Formula & Case & Functional & Remark & Energy of the proposed path's top relative to the gas-phase reactant [eV] \\
\hline
H₂* → 2 H* on Rh(211) with 2.2 nm⁻² of preadsorbed MeCp & supercell area of 1.78 nm² & optB88-vdW//rev-vdW-DF2 & the same calculation in rev-vdW-DF2 missed its lab check on clean surfaces' barriers; any barrier to entering the layer is left out; no saddle, as the path falls straight to the products & -0.27 \\
the reaction Mo(CH2CHCH2)Cp(CO)2* → Mo(CH2CHCH2)Cp(CO)* + CO* on Mo(110) precovered with 11.4 H per nm² & 1.75 nm² cell & RPBE//rev-vdW-DF2 & the barrier may be far too high, as the top wasn't joined to the reactant; no saddle, as the path falls straight to the products & 0.26 \\
H abstraction from adsorbed BH₂OC(CH₃)(CHC(CH₃)(O)), giving BHOC(CH₃)(CHC(CH₃)(O))* + H*, on Ir(100) & - & rev-vdW-DF2 & this method missed its lab check; no saddle was found on the path & -2.33 \\